Simulation summary

YAlTaNbO8 [P2, No. 3], uniaxial strain ε = +2% along [010] | DFT-PBE | volume: 11.9 Å³/atom
CdZnMo2O8 [P2, No. 3], +0.8% equibiaxial strain in (100) | DFT-PBE (remark: doubtful) | hole mass (harmonic mean over directions): 1.149 m_e
PZT 50/50 [P4/mmm, No. 123], input structure in space group P4/mmm | DFT-r2SCAN | calculated smallest direct gap: 2.737 eV
GaInAlN3 [Imm2], on the lattice of ScInAlN3 | DFT-r2SCAN | mean distance to the nearest neighbour: 2.108 Å | mean distance from the Ga site to its 6 nearest neighbours: 2.208 Å
NaSbO3 [P4/mbm] | MACE-MPA-0+D3(BJ) (machine-learned potential) (remark: without LO-TO splitting) | highest zone-center phonon: 775 cm-1
ordered Cd0.5Zn0.5O [P3m1, No. 156], -2% equibiaxial strain in (0001) | DFT (LDA) | calculated band gap: 0.00 eV
Mo3NbS5Se3 [P3m1, No. 156] | r²SCAN+D3(BJ) | density: 5.618 g/cm³ | mean distance to the nearest neighbour: 2.460 Å | lattice constant a: 3.256 Å | lattice constant c: 25.05 Å | mean distance from the Mo site to its 6 nearest neighbours: 2.453 Å
HfGeSi2N4O2 [P1, No. 1] | LAK | electron effective mass: 0.48 m_e
In2RuFeO6 [R3, No. 146], fixed Bi2RuFeO6 cell | DFT-r2SCAN (remark: doubtful) | largest spin moment on one atom: 3.834 μB
Cd2AsCl [P3m1, No. 156] | DFT-PBEsol (remark: doubtful) | elastic constant C44: 6.58 GPa | Poisson's ratio (Hill average): 0.433 | longitudinal speed of sound in a polycrystal: 2.821 km/s | transverse speed of sound in a polycrystal: 0.969 km/s | elastic Debye temperature: 107.4 K
ordered Mg0.75Zn0.25O [P4/mmm, No. 123], ε = -3.6% along [001], all other strain components zero | DFT-PBE | static dielectric constant: 12.7
NbMoO5 [Amm2, No. 38], at 6 GPa | DFT-PBE | volume: 13.3 Å³/atom